Computed values

Formula	Symmetry	Case	Functional	Remark	A_iso(¹⁷⁷Hf) [MHz]	¹⁷⁷Hf anisotropic hyperfine parameter b (A∥ = a + 2b) [MHz]
monoclinic hafnium(IV) oxide	P2₁/c	defect pair of the H interstitial and a Zr dopant on a Hf site (Hᵢ–Zr_Hf), charge 0, spin 1/2, about C1 symmetry, nucleus: Hf with 7 O at 2.05 to 2.25 Å, 3.34 Å from the atom with the most spin	r2SCAN on HSE06 geometries	hardly checked against measurements for such a metal; this charge is never the stable one; the isotropic part lacks core polarization	10.3	-0.59